Simulation summary

KRh2P2 [I4/mmm] by PBEsol → resistivity of a square wire of width 8 nm at 300 K 28.3 μΩ-cm
Mg2OsH6 [R-3, rhombohedral] by G₀W₀@r²SCAN (with r²SCAN's spin-orbit coupling added) → calculated minimum direct band gap (G0W0+SOC) 4.96 eV, lowest direct bandgap relative to the fundamental bandgap (one-shot GW with spin-orbit interaction) 0.02 eV
PbAcClF4 [R3m, rhombohedral] by r²SCAN+rVV10 → volume per atom 17.8 Å3/atom
RbVTeO6 [Ima2, orthorhombic] by r2SCAN → r2SCAN electronic dielectric constant 4.42
CaNi2As2 [I4/mmm, tetragonal] by r2SCAN → formation energy from the elements -0.72 eV/atom
BaCdAsH [P3m1, trigonal] by r2SCAN → ρ 5.83 g/cm3, energy above the convex hull of competing phases -60 meV per atom, cohesive energy (E_coh) 2.88 eV/atom
PdGa5 [I4/mcm, tetragonal] by r²SCAN+rVV10 → ρ 7.47 g/cm3, energy above the convex hull of competing phases 6 meV per atom, cohesive energy (E_coh) 3.49 eV/atom, D(E_F) 0.20 per eV per atom
Li2PtGa [F-43m, cubic] by PBEsol → Allen–Dynes logarithmic average frequency 13.2 meV, clean-limit London penetration depth 31 nm, superconducting coherence length in the clean limit 3379 nm, λ × mean-squared phonon energy 213 meV²